Task: estimate the r2SCAN on HSE06 geometries result for silicon on the nitrogen site adjacent to a titanium-on-silicon substitution (Si_N–Ti_Si) in beta-N4Si3 (P63/m) (charge +3, spin 1, on the N site with 3 Si at a mean 1.74 Å, about Cs symmetry).
Answer: summed spin population Σρ(N) 0.14 electrons, summed spin population Σρ(Si) 0.16 electrons and summed spin population Σρ(Ti) 1.69 electrons